Relaxed structures from a DFT study of a regular Si-O bond near the interface of SiO2 on the polar faces of 4H-SiC (model 3)

They can include metastable forms and reference structures, such as a clean host or a free molecule. Learned potentials proposed many of the starting structures, and made any amorphous part.

A reaction's end (C91H10O63Si119), relaxed in r2SCAN:
283
Lattice="11.0972 0 0 -0.4268 11.089 0 -0.2774 0.1456 26.3739" pbc="T T T"
C 4.12 4.497 0.592
C 3.269 7.486 0.578
C 0.034 0.053 0.737
C 8.028 0.789 0.662
C 5.026 1.526 0.688
C 1.956 2.185 0.741
C 10.126 3.013 0.718
C 7.133 3.766 0.665
C 1.151 5.221 0.733
C 6.309 6.71 0.748
C 5.505 9.646 0.666
C 9.294 5.968 0.781
C 0.329 8.173 0.78
C 8.506 8.984 0.81
C 2.411 10.41 0.83
Si 3.713 2.752 1.224
Si 9.768 1.264 1.265
Si 6.734 2.029 1.3
Si 0.723 3.498 1.326
Si 8.846 4.243 1.312
Si 5.847 4.982 1.294
Si 2.862 5.74 1.255
Si 8.026 7.205 1.333
Si 5.009 7.941 1.291
Si 4.185 10.885 1.273
Si -0.108 6.456 1.358
Si 2.025 8.658 1.365
Si 10.226 9.446 1.396
Si 7.17 10.185 1.361
Si 1.621 0.544 1.61
C 9.726 1.274 3.19
C 6.724 2.021 3.189
C 3.72 2.76 3.154
C 0.744 3.497 3.219
C 8.851 4.235 3.205
C 5.856 4.979 3.184
C 2.883 5.728 3.167
C -0.1 6.458 3.241
C 8.013 7.215 3.219
C 5.007 7.939 3.188
C 7.162 10.162 3.232
C 4.166 10.886 3.189
C 2.037 8.664 3.251
C 10.174 9.424 3.273
C 1.612 0.541 3.4
Si 6.298 0.297 3.841
Si 8.436 2.508 3.829
Si 5.434 3.254 3.812
Si 2.457 3.999 3.819
Si 7.574 5.473 3.829
Si 4.581 6.213 3.824
Si 6.721 8.431 3.841
Si 3.342 1.046 3.877
Si 0.308 1.791 3.898
Si 10.562 4.734 3.852
Si 1.609 6.941 3.863
Si 9.723 7.694 3.871
Si 3.741 9.167 3.854
Si 0.765 9.883 3.936
Si 8.876 10.65 3.864
C 6.3 0.292 5.735
C 8.435 2.509 5.728
C 5.441 3.253 5.713
C 2.462 3.996 5.724
C 10.569 4.736 5.746
C 7.575 5.472 5.726
C 4.587 6.213 5.723
C 6.72 8.426 5.737
C 3.329 1.042 5.764
C 0.318 1.783 5.777
C 1.611 6.946 5.755
C 9.717 7.69 5.762
C 3.74 9.169 5.751
C 0.76 9.896 5.808
C 8.867 10.643 5.756
Si 6.723 2.02 6.349
Si 5.865 4.98 6.348
Si 1.61 0.548 6.397
Si 9.709 1.28 6.379
Si 3.742 2.77 6.367
Si 0.756 3.51 6.376
Si 8.86 4.239 6.354
Si 2.888 5.716 6.371
Si -0.096 6.46 6.382
Si 8.004 7.197 6.365
Si 5.015 7.931 6.371
Si 2.041 8.664 6.404
Si 10.142 9.41 6.405
Si 7.155 10.147 6.369
Si 4.172 10.891 6.38
C 6.72 2.016 8.232
C 3.736 2.767 8.25
C 8.867 4.243 8.237
C 5.863 4.979 8.236
C 1.604 0.546 8.288
C 9.711 1.274 8.254
C 0.761 3.509 8.262
C 2.886 5.718 8.264
C -0.089 6.47 8.271
C 8.009 7.198 8.25
C 5.013 7.925 8.262
C 2.037 8.669 8.293
C 10.143 9.413 8.295
C 7.156 10.139 8.258
C 4.164 10.887 8.263
Si 7.151 3.747 8.848
Si 10.986 0.051 8.922
Si 8.002 0.782 8.872
Si 5.008 1.531 8.878
Si 2.038 2.276 8.909
Si 10.147 2.998 8.866
Si 4.157 4.484 8.895
Si 1.182 5.233 8.906
Si 9.299 5.978 8.875
Si 6.307 6.699 8.882
Si 3.308 7.432 8.922
Si 0.33 8.192 8.94
Si 8.441 8.911 8.919
Si 5.446 9.651 8.886
Si 2.459 10.396 8.913
C 10.149 2.986 10.739
C 7.157 3.749 10.716
C 7.991 0.775 10.752
C 4.998 1.529 10.762
C 2.038 2.279 10.808
C 4.149 4.481 10.79
C 1.178 5.237 10.807
C 9.32 5.986 10.754
C 6.315 6.695 10.769
C 3.301 7.428 10.834
C 8.452 8.902 10.832
C 5.445 9.642 10.771
C 2.456 10.4 10.808
C 10.55 11.147 10.829
C 0.338 8.208 10.86
Si 6.71 2.028 11.336
Si 8.887 4.246 11.293
Si 1.6 0.551 11.424
Si 9.665 1.29 11.421
Si 0.739 3.507 11.396
Si 5.871 4.963 11.364
Si 8.025 7.154 11.44
Si 5.026 7.913 11.399
Si 7.154 10.136 11.394
Si 4.174 10.885 11.393
Si 3.751 2.766 11.466
Si 2.876 5.696 11.474
Si -0.085 6.477 11.454
Si 2.052 8.692 11.493
Si 10.147 9.433 11.509
C 8.929 4.263 13.097
C 6.709 2.011 13.165
C 5.857 4.967 13.202
C 1.597 0.574 13.306
C 9.62 1.302 13.339
C 0.708 3.514 13.281
C 5.033 7.886 13.274
C 7.143 10.109 13.27
C 4.193 10.878 13.277
C 3.777 2.765 13.389
C 2.87 5.674 13.44
C -0.055 6.492 13.371
C 8.037 7.112 13.365
C 2.086 8.718 13.436
C 10.153 9.459 13.473
Si 6.326 0.331 13.788
Si 0.242 1.788 13.823
Si 3.347 1.02 13.878
Si 8.318 2.676 13.87
Si 10.524 4.765 13.866
Si 7.577 5.264 13.9
Si 4.638 6.15 13.877
Si 6.75 8.351 13.852
Si 2.393 3.896 13.987
Si 1.651 6.99 14.034
Si 9.721 7.684 14.011
Si 3.861 9.163 13.974
Si 8.783 10.668 13.995
Si 5.641 3.294 14.063
Si 0.801 9.985 14.058
C 7.343 3.777 15.128
O 6.432 0.513 15.412
O 0.093 1.856 15.439
O 3.384 0.839 15.513
O 10.283 4.847 15.507
O 4.835 6.016 15.506
H 9.718 7.65 15.495
O 6.715 8.261 15.483
O 4.236 9.147 15.616
O 8.474 10.699 15.636
O 2.111 3.574 15.666
O 1.762 7.172 15.681
O 0.996 10.225 15.713
O 4.88 3.099 15.787
H 3.914 3.028 15.943
H 7.395 3.765 16.213
Si 1.007 2.626 16.51
H 5.304 3.637 16.488
Si 5.57 8.769 16.508
Si 7.126 11.108 16.46
Si 2.384 0.149 16.579
Si 10.531 4.882 17.097
Si 4.71 6.112 17.096
Si 1.859 6.763 17.24
O 1.701 1.433 17.336
O 6.336 9.955 17.309
O 7.909 1.225 17.462
O 0.007 3.419 17.5
O 3.189 5.902 17.534
O 0.616 5.844 17.55
O 5.239 7.569 17.555
O 5.503 4.854 17.765
O 2.731 10.531 17.798
O 9.332 5.497 18.007
O 1.817 7.881 18.405
Si 7.608 1.684 18.958
O 7.039 3.202 19.003
Si 5.728 4.121 19.21
Si 9.634 6.271 19.431
O 10.508 7.655 19.423
Si 2.589 10.538 19.412
O 4.465 3.189 19.602
O 6.53 0.705 19.687
Si 0.908 8.236 19.714
O 8.999 1.631 19.784
O 1.161 9.847 19.831
O 3.84 9.625 19.91
O 3.08 0.95 20.042
O 8.179 6.674 19.995
O 10.423 5.171 20.343
O 5.956 5.265 20.314
O 5.905 7.908 20.52
Si 3.846 2.195 20.745
Si 6.781 6.579 20.784
Si 4.782 8.954 21.042
O 1.364 7.636 21.16
Si 6.279 0.625 21.301
Si 9.056 1.703 21.393
O 5.032 1.581 21.664
O 2.916 3.067 21.727
O 9.418 3.199 21.838
Si 10.361 4.505 21.814
O 5.569 10.189 21.757
O 10.124 0.662 21.999
O 7.604 1.253 21.984
O 3.821 8.136 22.04
O 2.798 5.71 22.081
Si 2.472 7.287 22.291
O 0.698 4.153 22.44
O 7.11 6.379 22.359
Si 2.3 4.265 22.615
O 9.652 5.587 22.761
O 8.736 9.639 23.249
Si 8.261 5.999 23.423
Si 9.499 11.059 23.441
O 2.014 7.606 23.85
O -0.128 11.02 24.106
O 2.717 4.188 24.193
O 8.658 7.28 24.304
Si 8.052 8.745 24.415
O 9.027 0.836 24.457
O 7.787 4.898 24.478
O 6.445 8.62 24.508
O 5.289 4.151 24.594
O 7.132 2.428 24.655
O 4.073 6.412 24.746
O 3.956 9.118 24.677
O 5.958 11.104 24.656
Si 3.164 7.738 25.045
Si 3.921 4.829 25.099
Si 7.59 0.993 25.185
Si 6.763 3.88 25.187
Si 5.382 9.677 25.185
Si 0.821 0.392 25.556
O 1.362 1.966 25.693
O 8.535 9.442 25.783
O 1.744 10.546 25.778
H 4.756 1.654 25.963
H 9.882 3.182 25.993
H 0.819 5.36 26.008
H 6.05 6.855 26.026
H 9.053 6.127 26.067
H 0.052 8.33 26.056

A reaction's end (C91H10O63Si119), relaxed in r2SCAN:
283
Lattice="11.0972 0 0 -0.4268 11.089 0 -0.2774 0.1456 26.3739" pbc="T T T"
C 4.12 4.5 0.593
C 3.271 7.489 0.577
C 0.036 0.055 0.737
C 8.029 0.792 0.66
C 5.027 1.528 0.687
C 1.957 2.187 0.741
C 10.127 3.015 0.717
C 7.132 3.768 0.664
C 1.151 5.224 0.733
C 6.309 6.712 0.747
C 5.507 9.648 0.665
C 9.295 5.97 0.782
C 0.33 8.175 0.78
C 8.507 8.988 0.81
C 2.413 10.413 0.83
Si 3.713 2.755 1.224
Si 9.769 1.266 1.264
Si 6.735 2.03 1.299
Si 0.723 3.5 1.325
Si 8.846 4.245 1.311
Si 5.847 4.985 1.294
Si 2.863 5.742 1.254
Si 8.026 7.207 1.332
Si 5.01 7.944 1.29
Si 4.187 10.887 1.272
Si -0.107 6.459 1.357
Si 2.026 8.66 1.364
Si 10.227 9.449 1.396
Si 7.171 10.188 1.36
Si 1.623 0.547 1.61
C 9.727 1.277 3.189
C 6.724 2.023 3.188
C 3.721 2.762 3.154
C 0.744 3.499 3.219
C 8.852 4.237 3.205
C 5.856 4.981 3.184
C 2.883 5.731 3.167
C -0.1 6.46 3.241
C 8.013 7.218 3.219
C 5.007 7.942 3.187
C 7.162 10.165 3.231
C 4.167 10.889 3.188
C 2.038 8.666 3.251
C 10.174 9.426 3.273
C 1.612 0.544 3.399
Si 6.299 0.299 3.841
Si 8.437 2.51 3.828
Si 5.435 3.257 3.811
Si 2.457 4.001 3.818
Si 7.574 5.476 3.829
Si 4.582 6.216 3.823
Si 6.721 8.433 3.841
Si 3.342 1.048 3.877
Si 0.308 1.793 3.897
Si 10.562 4.737 3.851
Si 1.609 6.944 3.862
Si 9.723 7.696 3.87
Si 3.741 9.169 3.853
Si 0.765 9.886 3.935
Si 8.877 10.653 3.864
C 6.3 0.295 5.735
C 8.434 2.511 5.727
C 5.441 3.255 5.712
C 2.462 3.999 5.723
C 10.569 4.738 5.745
C 7.575 5.475 5.726
C 4.586 6.215 5.722
C 6.72 8.428 5.736
C 3.328 1.044 5.764
C 0.318 1.785 5.777
C 1.611 6.949 5.755
C 9.717 7.693 5.761
C 3.74 9.172 5.75
C 0.76 9.898 5.808
C 8.867 10.646 5.756
Si 6.722 2.022 6.348
Si 5.865 4.983 6.347
Si 1.609 0.55 6.396
Si 9.709 1.282 6.378
Si 3.742 2.772 6.366
Si 0.756 3.513 6.375
Si 8.86 4.242 6.353
Si 2.888 5.719 6.37
Si -0.096 6.463 6.381
Si 8.004 7.199 6.364
Si 5.014 7.934 6.37
Si 2.041 8.667 6.403
Si 10.141 9.413 6.405
Si 7.155 10.149 6.368
Si 4.171 10.893 6.38
C 6.719 2.018 8.231
C 3.735 2.77 8.249
C 8.866 4.246 8.236
C 5.863 4.981 8.235
C 8.008 7.201 8.25
C 1.603 0.549 8.287
C 9.71 1.276 8.254
C 0.76 3.512 8.261
C 2.885 5.721 8.262
C -0.09 6.473 8.27
C 5.012 7.928 8.261
C 2.036 8.671 8.293
C 10.143 9.416 8.295
C 7.155 10.142 8.258
C 4.164 10.89 8.263
Si 7.15 3.749 8.846
Si 10.986 0.054 8.922
Si 8.001 0.785 8.872
Si 5.007 1.535 8.878
Si 2.037 2.279 8.907
Si 10.146 3 8.864
Si 4.155 4.487 8.893
Si 1.181 5.236 8.906
Si 9.298 5.98 8.873
Si 6.306 6.702 8.88
Si 3.307 7.435 8.921
Si 0.329 8.194 8.939
Si 8.441 8.914 8.918
Si 5.445 9.653 8.886
Si 2.458 10.399 8.912
C 10.148 2.989 10.736
C 7.156 3.751 10.714
C 10.976 0.061 10.831
C 7.989 0.777 10.752
C 4.996 1.533 10.764
C 2.037 2.282 10.806
C 4.147 4.486 10.787
C 1.177 5.239 10.806
C 9.319 5.988 10.753
C 6.314 6.698 10.767
C 3.299 7.43 10.833
C 8.451 8.905 10.832
C 5.443 9.644 10.772
C 2.455 10.402 10.807
C 0.337 8.21 10.859
Si 6.71 2.031 11.336
Si 8.885 4.248 11.29
Si 1.599 0.556 11.42
Si 9.664 1.294 11.421
Si 0.736 3.51 11.397
Si 5.869 4.966 11.358
Si 8.024 7.157 11.438
Si 5.024 7.913 11.399
Si 7.152 10.138 11.394
Si 4.172 10.888 11.39
Si 3.747 2.774 11.464
Si 2.874 5.698 11.476
Si -0.086 6.479 11.454
Si 2.05 8.693 11.49
Si 10.146 9.436 11.509
C 8.927 4.266 13.093
C 6.712 2.011 13.167
C 5.856 4.968 13.194
C 1.596 0.579 13.306
C 9.619 1.304 13.341
C 0.706 3.517 13.277
C 5.03 7.884 13.275
C 7.141 10.11 13.271
C 4.188 10.88 13.278
C 3.772 2.775 13.389
C 2.869 5.676 13.439
C -0.056 6.495 13.37
C 8.036 7.116 13.362
C 2.083 8.719 13.433
C 10.154 9.464 13.477
Si 6.325 0.33 13.785
Si 0.238 1.796 13.826
Si 3.341 1.03 13.854
Si 8.319 2.683 13.873
Si 10.522 4.767 13.865
Si 7.576 5.27 13.891
Si 4.636 6.143 13.881
Si 6.746 8.351 13.852
Si 2.388 3.904 14.011
Si 1.651 6.99 14.034
Si 9.721 7.686 14.011
Si 3.857 9.16 13.971
Si 8.781 10.671 13.995
Si 5.642 3.292 14.053
Si 0.806 9.988 14.053
C 7.345 3.797 15.127
O 6.42 0.509 15.415
O 0.093 1.845 15.443
O 3.409 0.894 15.524
O 10.263 4.856 15.503
O 4.847 5.985 15.501
H 9.715 7.653 15.495
O 6.707 8.257 15.481
O 4.228 9.154 15.611
O 8.465 10.694 15.637
O 2.037 3.629 15.658
O 1.764 7.176 15.679
O 1.034 10.251 15.704
O 4.9 2.969 15.764
H 4.315 2.165 15.889
H 7.405 3.822 16.213
H 5.583 3.041 16.445
Si 0.994 2.652 16.503
Si 5.553 8.75 16.506
Si 7.115 11.09 16.462
Si 2.388 0.178 16.589
Si 10.517 4.89 17.093
Si 4.711 6.068 17.094
Si 1.865 6.746 17.235
O 1.707 1.463 17.331
O 6.321 9.94 17.307
O 7.88 1.217 17.46
O -0.024 3.42 17.498
O 0.605 5.849 17.543
O 3.182 5.87 17.519
O 5.208 7.551 17.538
O 5.531 4.882 17.819
O 2.749 10.564 17.798
O 9.323 5.507 18.008
O 1.831 7.869 18.401
Si 7.604 1.67 18.964
O 7.039 3.187 19.005
Si 5.739 4.124 19.234
Si 9.634 6.279 19.431
O 10.514 7.66 19.415
Si 2.596 10.543 19.414
O 4.48 3.184 19.626
O 6.524 0.693 19.691
Si 0.917 8.232 19.703
O 9 1.604 19.778
O 1.168 9.846 19.812
O 3.845 9.625 19.908
O 8.184 6.684 20.002
O 3.082 0.95 20.053
O 10.423 5.18 20.344
O 5.994 5.229 20.375
O 5.893 7.887 20.504
Si 3.854 2.191 20.762
Si 6.788 6.576 20.796
Si 4.784 8.943 21.035
O 1.367 7.642 21.156
Si 6.281 0.611 21.307
Si 9.06 1.694 21.387
O 5.032 1.56 21.68
O 2.923 3.06 21.745
O 9.416 3.195 21.817
Si 10.358 4.502 21.809
O 5.58 10.17 21.756
O 10.132 0.661 21.999
O 7.61 1.242 21.982
O 3.822 8.132 22.037
O 2.79 5.707 22.081
Si 2.471 7.285 22.289
O 0.695 4.144 22.435
O 7.124 6.425 22.375
Si 2.296 4.263 22.619
O 9.649 5.573 22.768
O 8.74 9.639 23.249
Si 8.266 6.01 23.432
Si 9.503 11.059 23.441
O 2.017 7.606 23.848
O -0.124 11.02 24.107
O 2.707 4.195 24.199
O 8.681 7.285 24.316
Si 8.062 8.745 24.419
O 9.032 0.839 24.456
O 7.771 4.914 24.482
O 6.455 8.618 24.514
O 5.281 4.14 24.596
O 7.141 2.433 24.653
O 4.076 6.411 24.745
O 3.963 9.116 24.673
O 5.964 11.105 24.654
Si 3.168 7.738 25.042
Si 3.918 4.828 25.1
Si 7.594 0.996 25.183
Si 6.759 3.882 25.186
Si 5.388 9.677 25.184
Si 0.823 0.393 25.556
O 1.363 1.968 25.693
O 8.539 9.45 25.784
O 1.746 10.548 25.778
H 4.756 1.656 25.962
H 9.883 3.184 25.993
H 0.82 5.363 26.007
H 6.051 6.856 26.026
H 9.054 6.129 26.068
H 0.052 8.333 26.056

A reaction's end (C91H10O63Si119), relaxed in r2SCAN:
283
Lattice="11.0972 0 0 -0.4268 11.089 0 -0.2774 0.1456 26.3739" pbc="T T T"
C 4.122 4.495 0.586
C 3.269 7.485 0.577
C 0.036 0.054 0.738
C 8.029 0.788 0.663
C 5.029 1.527 0.689
C 1.958 2.185 0.741
C 10.129 3.013 0.719
C 7.137 3.766 0.666
C 1.153 5.222 0.733
C 6.311 6.71 0.747
C 5.505 9.645 0.666
C 9.297 5.969 0.782
C 0.331 8.175 0.781
C 8.507 8.982 0.811
C 2.414 10.412 0.831
Si 3.716 2.753 1.224
Si 9.77 1.265 1.265
Si 6.738 2.029 1.301
Si 0.726 3.499 1.326
Si 8.85 4.245 1.312
Si 5.849 4.982 1.29
Si 2.865 5.739 1.252
Si 8.028 7.205 1.335
Si 5.009 7.941 1.289
Si 4.188 10.886 1.273
Si -0.105 6.458 1.357
Si 2.028 8.66 1.364
Si 10.227 9.448 1.397
Si 7.171 10.184 1.36
Si 1.624 0.546 1.61
C 9.732 1.279 3.192
C 6.73 2.025 3.191
C 3.726 2.763 3.155
C 0.75 3.501 3.22
C 8.858 4.239 3.207
C 5.862 4.982 3.183
C 2.888 5.732 3.167
C -0.095 6.462 3.242
C 8.018 7.219 3.221
C 5.012 7.944 3.188
C 7.167 10.166 3.232
C 4.172 10.891 3.19
C 2.042 8.669 3.252
C 10.178 9.429 3.274
C 1.617 0.547 3.4
Si 6.304 0.302 3.842
Si 8.443 2.512 3.831
Si 5.44 3.258 3.812
Si 2.462 4.003 3.819
Si 7.58 5.477 3.829
Si 4.588 6.218 3.822
Si 6.727 8.436 3.84
Si 3.347 1.051 3.877
Si 0.314 1.796 3.9
Si 10.569 4.739 3.853
Si 1.614 6.947 3.862
Si 9.729 7.699 3.871
Si 3.746 9.172 3.852
Si 0.769 9.89 3.937
Si 8.881 10.656 3.867
C 6.307 0.3 5.738
C 8.444 2.516 5.732
C 5.45 3.26 5.715
C 2.47 4.003 5.726
C 10.58 4.743 5.748
C 7.586 5.479 5.727
C 4.596 6.222 5.721
C 6.73 8.435 5.735
C 3.747 9.179 5.749
C 3.335 1.049 5.766
C 0.327 1.791 5.781
C 1.619 6.956 5.755
C 9.726 7.701 5.762
C 0.766 9.907 5.81
C 8.875 10.654 5.761
Si 5.875 4.989 6.345
Si 1.618 0.557 6.404
Si 9.72 1.291 6.384
Si 6.732 2.027 6.352
Si 3.75 2.777 6.366
Si 0.766 3.518 6.381
Si 8.872 4.247 6.355
Si 2.897 5.725 6.367
Si -0.088 6.47 6.382
Si 8.015 7.205 6.363
Si 5.025 7.944 6.365
Si 2.047 8.677 6.402
Si 10.149 9.421 6.409
Si 7.163 10.156 6.372
Si 4.178 10.899 6.381
C 6.734 2.024 8.238
C 3.746 2.774 8.25
C 8.884 4.252 8.239
C 5.876 4.991 8.231
C 8.023 7.209 8.247
C 1.615 0.559 8.3
C 9.729 1.289 8.262
C 0.774 3.518 8.272
C 2.897 5.731 8.257
C -0.081 6.481 8.271
C 5.026 7.947 8.253
C 2.044 8.686 8.29
C 10.153 9.428 8.302
C 7.166 10.153 8.264
C 4.17 10.899 8.266
Si 7.168 3.76 8.841
Si 10.998 0.067 8.937
Si 8.027 0.793 8.878
Si 5.018 1.539 8.878
Si 2.052 2.287 8.922
Si 10.162 3.011 8.884
Si 4.168 4.492 8.883
Si 1.192 5.246 8.904
Si 9.309 5.985 8.879
Si 6.318 6.72 8.865
Si 3.323 7.454 8.902
Si 0.339 8.202 8.94
Si 8.449 8.923 8.919
Si 5.453 9.673 8.895
Si 2.468 10.411 8.925
C 7.176 3.763 10.708
C 6.325 6.726 10.744
C 8.032 0.788 10.76
C 5.015 1.536 10.764
C 2.059 2.291 10.833
C 10.171 3.006 10.771
C 4.161 4.491 10.774
C 1.193 5.255 10.797
C 9.325 5.991 10.764
C 3.322 7.459 10.794
C 8.455 8.914 10.831
C 5.45 9.677 10.789
C 2.462 10.416 10.829
C -0.106 0.074 10.851
C 0.345 8.215 10.859
Si 6.74 2.031 11.301
Si 8.895 4.257 11.324
Si 5.885 4.995 11.31
Si 0.767 3.532 11.422
Si 2.898 5.74 11.424
Si 8.03 7.168 11.435
Si 5.037 7.94 11.387
Si 7.168 10.158 11.402
Si 4.168 10.911 11.434
Si 1.609 0.568 11.459
Si 9.701 1.314 11.47
Si 3.781 2.771 11.467
Si -0.078 6.481 11.456
Si 2.065 8.692 11.483
Si 10.148 9.441 11.504
C 6.738 2.011 13.114
C 8.928 4.268 13.148
C 5.869 5.003 13.13
C 1.592 0.583 13.345
C 0.773 3.556 13.308
C 2.909 5.75 13.323
C 5.049 7.918 13.26
C 7.155 10.143 13.278
C 9.672 1.342 13.444
C 3.815 2.767 13.439
C -0.061 6.488 13.37
C 8.032 7.124 13.362
C 2.094 8.701 13.417
C 10.144 9.457 13.45
C 4.169 10.915 13.354
Si 6.326 0.355 13.802
Si 4.651 6.181 13.847
Si 6.757 8.38 13.847
Si 0.32 1.858 13.935
Si 8.302 2.676 13.89
Si 5.66 3.315 13.896
Si 2.505 4.027 13.928
Si 10.547 4.762 13.903
Si 7.551 5.283 13.887
Si 3.296 1.042 14.013
Si 1.648 6.973 14.019
Si 9.721 7.685 14.007
Si 3.858 9.167 13.984
Si 0.795 9.943 14.008
Si 8.8 10.682 14.018
C 7.173 3.754 15.124
O 6.454 0.575 15.42
O 0.392 2.093 15.54
O 2.543 4.219 15.538
O 10.245 4.798 15.535
O 4.834 6.026 15.47
H 9.712 7.66 15.489
O 6.721 8.285 15.473
O 4.225 9.132 15.62
O 3.067 0.922 15.662
O 1.659 7.038 15.679
O 0.969 9.994 15.653
O 8.477 10.69 15.657
H 2.618 3.485 16.169
H 7.171 3.751 16.209
Si 5.564 8.752 16.508
Si 7.123 11.11 16.474
Si 1.707 11.058 16.635
Si 0.602 2.218 17.134
Si 10.42 4.735 17.134
Si 4.723 6.072 17.072
Si 1.789 6.567 17.22
O 6.308 9.961 17.298
O 0.923 0.681 17.507
O 7.937 1.207 17.482
O 5.266 7.537 17.529
O 10.467 3.171 17.625
O 0.743 5.385 17.557
O 3.215 5.929 17.585
O 1.972 2.925 17.693
O 5.514 4.854 17.768
O 2.68 10.49 17.785
H 1.894 3.857 17.938
O 9.345 5.623 17.959
O 1.586 7.721 18.338
Si 7.611 1.684 18.969
O 7.039 3.196 19.011
Si 5.698 4.088 19.18
Si 2.563 10.487 19.401
Si 9.565 6.261 19.452
O 10.407 7.652 19.521
O 4.452 3.131 19.573
O 6.534 0.693 19.683
Si 0.845 8.159 19.718
O 8.995 1.625 19.809
O 1.164 9.753 19.834
O 3.836 9.587 19.872
O 3.041 0.898 20.036
O 8.098 6.596 20.001
O 10.36 5.114 20.306
O 5.889 5.192 20.345
O 5.851 7.847 20.532
Si 3.822 2.155 20.715
Si 6.707 6.507 20.802
Si 4.756 8.93 21.028
O 1.34 7.543 21.145
Si 6.263 0.603 21.291
Si 9.036 1.689 21.417
O 4.999 1.538 21.646
O 2.893 3.04 21.697
O 5.561 10.159 21.733
Si 10.343 4.493 21.802
O 9.412 3.178 21.881
O 10.111 0.646 22.007
O 7.58 1.235 21.994
O 3.77 8.156 22.038
O 2.832 5.689 22.087
Si 2.456 7.257 22.287
O 0.697 4.176 22.411
O 7.064 6.333 22.377
Si 2.305 4.245 22.596
O 9.635 5.597 22.724
O 8.733 9.625 23.254
Si 8.246 5.98 23.414
Si 9.494 11.045 23.448
O 2 7.582 23.848
O -0.131 11.013 24.111
O 2.727 4.161 24.177
O 8.638 7.263 24.296
Si 8.044 8.73 24.416
O 9.022 0.825 24.462
O 7.818 4.87 24.481
O 6.437 8.613 24.512
O 5.301 4.162 24.592
O 7.119 2.417 24.659
O 4.064 6.404 24.742
O 3.947 9.11 24.676
O 5.953 11.096 24.657
Si 3.154 7.729 25.039
Si 3.92 4.819 25.088
Si 7.584 0.984 25.186
Si 6.771 3.874 25.187
Si 5.373 9.67 25.184
Si 0.821 0.392 25.557
O 1.361 1.967 25.694
O 8.536 9.426 25.782
O 1.746 10.549 25.779
H 4.761 1.655 25.964
H 9.885 3.183 25.994
H 0.821 5.362 26.008
H 6.052 6.855 26.026
H 9.054 6.129 26.067
H 0.053 8.333 26.057
